Simulation summary

Within GGA-PBEsol, SnAu3 (space group I4/mmm) is found to have a density of states within about 0.2 eV of the Fermi level of 0.248 states/eV per atom, a mean Fermi velocity of 8.948 10⁵ m/s, a shear modulus (Hill average) of 8.77 GPa, a Young's modulus (Hill average) of 25.73 GPa, an elastic constant C11 of 145.5 GPa and an elastic constant C12 of 110.4 GPa.